First-principles data

At the rev-vdW-DF2 level, cyclo[C(C(CH3)2)CHCHC(CH3)CHCH] adsorbed on Ru(0001) shows a Bader net charge Q_ads of -0.46 e, an adsorption-induced work function change at a coverage of one adsorbate per 1.59 nm² of -0.92 eV and a highest unscaled harmonic adsorbate frequency ω_max of 3076 cm-1.
According to r2SCAN+rVV10, AsH3 adsorbed on bare Si(100), with buckled dimers (p(2×2)) (coverage 0.85 per nm², intact) (remark: at best metastable, as a reacted form is lower in r2SCAN+rVV10) has a surface deformation energy of 0.16 eV, an adsorbate strain energy (distortion/interaction analysis) of 0.18 eV, an interaction term of the adsorption energy, with adsorbate and surface in their deformed geometries of -1.34 eV, a nonlocal vdW term of the adsorption energy of -0.18 eV, an adsorption-induced change in zero-point energy of 0.06 eV and a highest harmonic ν̃ of the adsorbate of 2275 cm-1.